Calculated properties

| formula | space group | case | theory | result |
|---|---|---|---|---|
| tetragonal Hf$_{2}$ZnIn (110) | P4/mmm, tetragonal | 8.5 Å thin film | DFT (LDA) | DOS within ~0.2 eV of E$_{F}$ 0.892 states/eV per atom |
| triclinic YZrSe$_{3}$ | P$\bar{1}$, triclinic | V$_{\mathrm{Zr}}$[0] center, 30-atom host supercell | DFT-r2SCAN | mean radial displacement of the defect's first coordination shell (positive outward) 0.044 Å; maximum host-atom displacement 0.285 Å |